Calculated properties

monoclinic ordered Rb0.5K1.5InCl3 (No. 12) by r2SCAN+rVV10 => average Bader charge of Rb 0.85 e, average Bader charge of K 0.85 e, average Bader charge of In 0.77 e, average Bader charge of Cl -0.82 e
YbAgO2 (R-3m) by DFT-r2SCAN => maximum sphere-projected spin moment 0.90 μ_B
rhombohedral zirconium boride (Zr$_2$B) (R3m) by DFT-r2SCAN => absorptive part of the interband relative permittivity at 0.5 eV 70, absorptive part of the interband relative permittivity at 0.75 eV 51, absorptive part of the interband relative permittivity at 1 eV 49, absorptive part of the interband relative permittivity at 1.25 eV 34, absorptive part of the interband relative permittivity at 1.5 eV 27, absorptive part of the interband relative permittivity at 2 eV 19
monoclinic Cu$_2$HfSeS$_2$ (C2/m) by DFT-r2SCAN => electron DOS effective mass 1.0 mₑ, effective density of states in the conduction band at 300 K 2.6e+19 per cm³, gap to the next-higher conduction band 0.52 eV, hole effective mass 0.73 mₑ, valence-band density-of-states effective mass 0.99 mₑ, effective valence band density of states (300 K) 2.5e+19 per cm³
tetragonal Sc-Mg-Au compound ScMg$_2$Au (P4mm) by DFT-r2SCAN => real part ε$_1$ of the complex permittivity for 633 nm light -11, ε$_2$ at 633 nm 18
tetragonal Cr-Rh-Pt compound CrRh$_{12}$Pt$_3$ (P4/mmm) by DFT-r2SCAN => average volume per atom 14.0 Å³/atom
orthorhombic Fe-Co-Pt compound FeCo$_3$Pt$_4$ (Pmma) by DFT-r2SCAN => ρ × λ (worst axis) 13.8 ×10⁻¹⁶ Ω m², current spin polarization 59 %
tetragonal CeCmV$_2$O$_8$ (I$\bar{4}$m2) by r2SCAN+U => magnetic moment at the Ce site 0.93 μ_B, local magnetic moment on Cm 6.47 μ_B
ErLuAg2O4 (P-3m1) by DFT-r2SCAN => m$_n$* parallel to the (001) plane 0.85 mₑ, effective mass of electrons along the crystallographic c axis 0.34 mₑ
HfCl4 (C2/c) by DFT-HSE06 => calculated minimum direct band gap 5.14 eV, bandgap calculated with spin–orbit coupling (SOC) 5.04 eV, calculated E$_g$^dir (with SOC) 5.12 eV
trigonal AcGeRuO$_6$ (P$\bar{3}$1c) by DFT-r2SCAN => convex hull distance ΔE$_{hull}$ 0.0 meV/atom, atomization energy per atom 5.58 eV atom⁻¹, ρ$_{calc}$ 6.77 g/cm3, formation energy per atom including spin-orbit coupling -2.159 eV atom⁻¹
orthorhombic hafnium platinum nitride (Hf$_4$PtN$_2$) (Cmcm) by DFT-r2SCAN => bandgap calculated with spin–orbit coupling (SOC) 0.00 eV
L12 ZrRh3 (Pm-3m) by DFT-r2SCAN => mean atoms-in-molecules (AIM) basin volume for Zr 11.7 Å³, mean atoms-in-molecules (AIM) basin volume for Rh 16.3 Å³
tetragonal V-Rh compound V$_8$Rh (I4/mmm) by DFT-r2SCAN => mean atoms-in-molecules (AIM) basin volume for V 12.5 Å³, mean atoms-in-molecules (AIM) basin volume for Rh 19.2 Å³
tetragonal La-Ni-Rh-Sn compound La$_2$NiRh$_4$Sn$_3$ (P$\bar{4}$m2) by DFT-r2SCAN => net spin moment 0.06 μB/atom
orthorhombic silver bismuth tin selenide (AgBi$_2$SnSe$_5$) (Cmc2$_1$) by r2SCAN+rVV10 => average volume per atom 27.0 Å³/atom
orthorhombic Zr$_3$Ir$_2$PdZnAl$_2$ (Amm2) by DFT-r2SCAN => N(E$_F$) 0.41 per eV per atom
BaPt4As6 (C2/c) by DFT-HSE06 => calculated E$_{gap}$ 0.57 eV
cubic Cm (Fm$\bar{3}$m) by DFT-r2SCAN => Cm-6d N(E$_F$) in states per eV per Cm atom 0.87, Cm-5f N(E$_F$) in states per eV per Cm atom 0.14
tetragonal lanthanum iron gallium germanide (La$_2$FeGa$_2$Ge$_4$) (I4/mmm) by DFT-r2SCAN => Ge 4p electron count per atom (filled states) 2.6, occupied Ge 4p band centre relative to E$_F$ -3.41 eV
Ba5Al5Sb (P-6m2) by DFT-r2SCAN => Drude plasma energy ħΩ_p 0.90 eV, root-mean-square Fermi velocity 2.44 ×10⁵ m/s, ρ$_0$ × λ 156 ×10⁻¹⁶ Ω m², minimum plasma energy ħω_p 0.81 eV, highest plasma frequency ω$_p$ in any direction 0.94 eV, resistivity–mean free path product along the best axis 149 ×10⁻¹⁶ Ω m²
tetragonal hafnium cobalt gallium boride (Hf$_2$Co$_5$GaB$_2$) (P4/mbm) by DFT-r2SCAN => ΔH$_f$ -0.50 eV atom⁻¹
tetragonal ordered Ni$_3$Sn$_{0.5}$Si$_{0.5}$ (P4/mmm) by DFT-r2SCAN => closest Ni–Ni contact distance 2.43 Å, Ni–Si nearest-neighbor distance 2.43 Å, Ni–Sn nearest-neighbor distance 2.54 Å
orthorhombic barium calcium rhodium oxide (BaCa$_2$RhO$_5$) (Immm) by DFT-r2SCAN => separation of the two highest valence bands in the VBM spin channel 0.02 eV